First-principles data

* 4H-silicon carbide in P6$_{3}$mc, Sc–vacancy complex (Sc$_{Si}$–Va$_{Si}$), hk configuration on Si sites, total magnetic moment 3 μ_B for q = -2 and 2 μ_B for q = -3: r²SCAN (remark: the same atoms are lower as another defect; the spin is unsure; the pair isn't bound at some charges; such barriers missed their lab check, and real ones can be far lower) electron capture barrier E$_{b}$ (classical, CCD, initial charge state q = -2) 0.00 eV, activation barrier for capture of an electron at charge -2, Marcus model 0.00 eV, Marcus barrier for valence-band hole capture by the -3 charge state 2.44 eV
* cyclo-CCCCHCHCH_ads at the Si/Ti-terminated Ti$_{5}$Si$_{3}$(0001) surface: rev-vdW-DF2 (remark: the program warned about an electronic state) smallest bond length between C of the adsorbate and Ti of the surface 2.10 Å, smallest bond length between C of the adsorbate and Si of the surface 2.12 Å, largest C-C bond length inside the adsorbate 1.44 Å, internal C-H bond length of the adsorbate 1.09 Å
* S substituting for one Si atom at a depth of 0.4 Å in Si-terminated ZrSi$_{2}$(021), unit-cell axes c < a < b: RPBE on rescaled rev-vdW-DF2 geometries (remark: the same calculation in rev-vdW-DF2 missed its lab check on pure metals) S_Si defect formation energy with chemical potentials from gas-phase H$_{2}$S minus H$_{2}$ for S and the elemental solid for Si -1.14 eV, segregation energy relative to the equivalent site 5.3 Å below the surface (negative if this site is favored) -1.66 eV
* polar orthorhombic (Pca21) ZrO2 with Si on 3.12% of the cation sites and Ti on 3.12% of the cation sites, stress-free, one quasi-random Zr30SiTiO64 cell, lowest unconstrained path found for polarization reversal in 32 formula units: r2SCAN+rVV10 (remark: not checked against measurements; the polar phase is strongly distorted) switching barrier E$_{b}$ 0.2 meV per formula unit
* a shorted capacitor of wurtzite Al0.86Sc0.14N (0001) between N-ended VN(111) electrodes, 8 cation planes thick, ordered alloy with zigzag chains of the rarer cation, rock-salt VN strained to fit the film, abrupt single-domain model, planes counted from the interface that the polarization points away from: r2SCAN+rVV10 (remark: not checked against measurements; an electrode reconstructed) out-of-plane polar off-centering of cations relative to anions in cation plane 7 0.56 Å, out-of-plane polar off-centering of cations relative to anions in cation plane 8 0.60 Å
* aqueous-phase reaction of HF$_{2}$⁻ and NH$_{4}$⁺ with the silicon cluster model Si(SiH$_{3}$)$_{3}$-SiH$_{3}$ that breaks the Si–Si bond, 3 extra explicit H2O, [preassociated etchant] = 1 M, direct route, no adduct: ωB97M-V/C-PCM//B3LYP-D4 (remark: this method missed its lab check) overall free-energy barrier ΔG‡ (25 °C, largest climb from the reactants or any earlier minimum) 143.4 kJ/mol, common logarithm of the transition-state theory (TST) rate per bond per second with 1 molar pre-associated etchant at 25 °C -12.3
* aqueous-phase scission of the Si-C linkage by F⁻ in the Si(OH)$_{3}$-CH$_{3}$ cluster representing a low-κ organosilicate dielectric, 4 extra explicit H2O, [etchant] = 1 M, associative pathway: LC-ωPBE-D3(BJ)/SMD//B3LYP-D4 (remark: this method missed its lab check; the change with temperature is unreliable) log10 k (Eyring, per bond, k in s⁻¹, 80 °C, 1 M etchant) -14.5
* amorphous gallium-zinc oxide (2:1 Ga:Zn), O atom (of a hydroxyl; neighbours Ga at 1.84 Å (which has 4 O), Ga at 1.92 Å (5 O); H at 0.993 Å; 0.99 Å from the defect) at interstitial H (charge +1; as a hydroxyl; nearest metals Ga at 2.3 Å, Ga at 2.4 Å, Ga at 2.6 Å, Ga at 3.3 Å and Ga at 3.3 Å), convolved with a 1 eV broadening function, energies calibrated on the observed peak of ZnO: r2SCAN with a full core hole (remark: such values missed their lab check; a learned potential made the glass) O K-edge absorption threshold (taken at a cross-section of 0.25 Mb) 534.18 eV, center of gravity of the O K-edge absorption from 528 to 548 eV 539.99 eV, O K-edge XANES peak energy (peak 1 of 2) 536.4 eV, energy of the 2nd of 2 maxima in the oxygen K-edge X-ray absorption spectrum 540.3 eV
* ruthenium aluminide (RuAl) in Pm$\bar{3}$m, vacancy-mediated migration of Ga, on the Ru sublattice, in a pair with one Ru vacancy: r²SCAN net Bader charge of the Ga atom in the transition state -0.46 e, local magnetic moment on Ga in the transition state 0 Bohr magnetons, saddle-point relaxation volume 5.1 Å^3, d$_{min}$(Ga-Al) at the TS 2.68 Å, d$_{min}$(Ga-Ru) at the TS 2.79 Å
* the gas-phase protolysis WO2Cl2 + HBr → WO2BrCl + HCl: PBE0-D3(BJ)//ωB97X-D3(BJ) (remark: the same calculation in ωB97M-V missed its lab check on transition metals' reaction enthalpies) enthalpy of reaction at 298 K -3.2 kJ/mol
* (101)-oriented alpha-cristobalite SiO$_{2}$ with 4.9 Q3 Si-OH surface sites per nm², band of the O-H stretch of weakly hydrogen-bonded OH bonded to Si (the lower in wavenumber of 2 such; one mode per cell) at the reacting site before the step O-H* + Ir(MeCp)(chd) → O-Ir(chd)* + MeCpH (chd = 1,3-cyclohexadiene), cell covering 1.6 square nanometres: rev-vdW-DF2 avg. bond length (stretching bonds) 0.981 Å
* fluorinated m-ZrO$_{2}$(001) [7.5 bridging F nm⁻², 0.9 O nm⁻² → 2 F each], simulation cell with a 1.07 nm² cross-section parallel to the surface: r2SCAN+rVV10 (remark: a rebuilt layer, which a real surface needn't reach) mean Bader charge per added fluorine atom bonded to 1 Zr -0.68 e, ⟨d(F–Zr)⟩ for added F bonded to 1 Zr 1.905 Å
* Al vacancy near the pseudomorphic Al$_{0.5}$Ga$_{0.5}$N/GaN(0001) interface, d = 1.0 Å into Al$_{0.5}$Ga$_{0.5}$N from interface 2, (000$\bar{1}$) N-face of GaN abutting Al$_{0.5}$Ga$_{0.5}$N, NN: 4 N: HSE06 (remark: one site in one model; shallow levels aren't counted; the defect moves or rebonds away from this site) charge state with minimum formation energy at the GaN VBM 3 e, q (E$_{F}$ at GaN CBM) -3 e
* amorphous indium-gallium oxide (1:5 In:Ga), O atom (bonded to 1 In and 2 Ga; 2.80 Å from the defect) at interstitial H (charge -1; as H on metal; nearest metals Ga at 1.6 Å, In at 2.3 Å, Ga at 3.0 Å, In at 3.1 Å and Ga at 3.2 Å): HSE06 on r2SCAN geometries (remark: such values missed their lab check; a learned potential made the glass; usually not the lowest form at this charge) NQCC C_Q for ¹⁷O 6.17 MHz
* Al(CH3CH(CH2)CH3)(EtCp) adsorbed on Al-terminated Ni2Al3(10-11): rev-vdW-DF2 (remark: this method missed its lab check; an adsorbate's ring lies on the surface, and has nearly left its metal) E$_{form}$ (ref. Al(s), CH$_{4}$(g), H$_{2}$(g)) 7.89 eV
* oxygen vacancy near the a-SiO$_{2}$/β-Ga$_{2}$O$_{3}$(010) interface, site 2.4 Å inside β-Ga$_{2}$O$_{3}$, measured from interface 1, coordinated by 4 Ga: r²SCAN (remark: one site in one model; the same calculation in HSE06 missed its lab check) ε(+2/0) above the β-Ga$_{2}$O$_{3}$ valence band maximum 2.42 eV